Simulation summary

According to r2SCAN meta-GGA, KLi2Cu3As2 (space group R-3m) has a hole eff. mass (ab plane) of 0.28 m₀ and an effective hole mass along the crystallographic c axis of 1.2 m₀.
According to r2SCAN+rVV10, LiSc2I6 (space group P-1) has an effective mass of holes at 7° to the b-axis of 4.9 m₀ and a m_h at 10° to [100] of 42 m₀.
According to r2SCAN meta-GGA, Rb4KCu3F12 (space group I4/mmm) has a hole eff. mass (ab plane) of 0.96 m₀ and an effective hole mass along the crystallographic c axis of 3.0 m₀.
At the r2SCAN meta-GGA level, titanium oxyfluoride (space group C222_1) shows an effective hole mass along the crystallographic c axis of 4.5 m₀, a m_h* along a of 22 m₀ and a hole effective mass along b of 28 m₀.
According to r2SCAN+U, NiP3O9 (space group Pccn) has a m_h* along a of 1.8 m₀ and a hole effective mass along b of 2.5 m₀.
At the r2SCAN meta-GGA level, PbCu2(SeO3)3 (space group P-1) shows an effective mass of holes at 19° to the b-axis of 24 m₀ and a m_h at 20° to [100] of 34 m₀.
According to r2SCAN meta-GGA, Yb3AuO6 (space group P-1) has a m*_h (11° off [110]) of 4.6 m₀, a m_h at 26° to [100] of 5.0 m₀ and a hole effective mass at 11° from the c* axis of 14 m₀.
At the r2SCAN meta-GGA level, CsPbPdF6 (space group Imma) shows a hole effective mass along b of 0.62 m₀, an effective hole mass along the crystallographic c axis of 6.5 m₀ and a m_h* along a of 12 m₀.
According to r2SCAN meta-GGA, rhombohedral PrOF has a hole eff. mass (ab plane) of 1.8 m₀.
According to r2SCAN meta-GGA, potassium ditungstate (space group P2_1/c) has a m_h* along a of 0.96 m₀.
At the r2SCAN meta-GGA level, BaRuZnH6 (space group P312) shows a hole eff. mass (ab plane) of 11 m₀ and an effective hole mass along the crystallographic c axis of 2.2 m₀.
At the r2SCAN meta-GGA level, CePtH5 (space group Imm2) shows an effective hole mass along the crystallographic c axis of 0.33 m₀, a m_h* along a of 3.1 m₀ and a hole effective mass along b of 3.1 m₀.
At the r2SCAN meta-GGA level, NaCuF3 (space group P21/c) shows a hole effective mass along b of 1.4 m₀ and a m_h* along a of 1.7 m₀.
At the r2SCAN meta-GGA level, Cs2H6TeO6Cl2 (space group P2_1/c) shows a hole effective mass at 6° from the c* axis of 8.2 m₀, a hole effective mass along b of 17 m₀ and a m_h at 6° to [100] of 29 m₀.
At the r2SCAN+U level, CaFe2AmO6 (space group P2_1) shows a hole effective mass along b of 8.1 m₀, a hole effective mass at 2 degrees from the crystallographic c direction of 9.5 m₀ and a m* of holes at 2° from the normal to (100) of 19 m₀.
According to r2SCAN meta-GGA, K2TeOF4 (space group Cmcm) has an effective hole mass along the crystallographic c axis of 13 m₀, a m_h* along a of 17 m₀ and a hole effective mass along b of 31 m₀.
At the r2SCAN+rVV10 level, C13H10N2O4 (space group P21) shows a hole effective mass along b of 3.1 m₀ and a m_h* along a of 5.7 m₀.
According to r2SCAN meta-GGA, Y2MgS4 (space group Pnma) has a m_h* along a of 0.44 m₀, a hole effective mass along b of 1.1 m₀ and an effective hole mass along the crystallographic c axis of 1.6 m₀.
At the r2SCAN+rVV10 level, CuUCl6 (space group Cm) shows a m_h* along a of 33 m₀ and a hole effective mass along b of 42 m₀.
At the r2SCAN meta-GGA level, SrLa2O4 (space group Cmcm) shows an effective hole mass along the crystallographic c axis of 0.84 m₀, a m_h* along a of 15 m₀ and a hole effective mass along b of 18 m₀.
At the r2SCAN+rVV10 level, CsLiUSe3 (space group Cmcm) shows an effective hole mass along the crystallographic c axis of 4.7 m₀ and a m_h* along a of 7.5 m₀.
At the r2SCAN+rVV10 level, BaMgMnTe3 (space group Cmcm) shows an effective hole mass along the crystallographic c axis of 0.93 m₀, a hole effective mass along b of 1.4 m₀ and a m_h* along a of 1.9 m₀.
At the r2SCAN meta-GGA level, Th2PuN5 (space group C2/c) shows a hole effective mass along b of 0.82 m₀, a m_h at 3° to [100] of 1.6 m₀ and a hole effective mass at 3° from the c* axis of 4.6 m₀.
At the r2SCAN+rVV10 level, C14H20Br2O2 (space group P2_1/c) shows a hole effective mass at 3 degrees from the crystallographic c direction of 2.1 m₀, a m* of holes at 3° from the normal to (100) of 2.9 m₀ and a hole effective mass along b of 20 m₀.